When the (11-20) surface of TaNb2HfC3 [R3m] (7.9 Å film) is calculated with PET-OMAD-S (machine-learned potential), the surface energy is 3.1 J m⁻².
We ran DFT (PBEsol) on MgCdInGa3O8 [R3m] and found that its B0 is 161 GPa.
We ran HSE06@PBE on GeSiO4(100) surface [Cmmm, No. 65] (12.1 Å film) and found that its computed minimum direct band gap is 4.800 eV.
We ran DFT (PBE) on C replacing N (site 1 of 2) in β-trisilicon tetranitride (1 in 16) and found that its total magnetic moment per cell is 1 μ_B and its highest spin magnetic moment among all atomic sites is 0.359 μ_B.